formula  case  functional  remark  log10 of the net turnover frequency in s⁻¹ at 250 °C, neglecting competing reactions  log10 of the net turnover frequency in s⁻¹ at 400 °C, neglecting competing reactions  log10 of the net turnover frequency in s⁻¹ at 550 °C, neglecting competing reactions
clean Mo(110)  reaction [C4H9S]* + MoCl5 → Cl* + [C4H9S]MoCl4* at a full inhibitor layer of butanethiol (bound by BuSH → C4H9S* + ½ H2; 5.9 per nm²), in-plane cell area 1.54 nm², pressure of the gas 10 Pa  transition-state theory on r2SCAN+rVV10  not checked against measurements; each molecule is taken to wait as the bound ion; from a constrained structure, not a true saddle; the adsorbed precursor is ionized, so this holds only at about one per cell; the product can fall back, so it assumes a further step that takes 1 s; the rate leaves out the wait in a deeper state, so may be far too fast; the top may be a constrained point on the way into the layer; with estimated vibrations  -13.3  -8.5  -8.9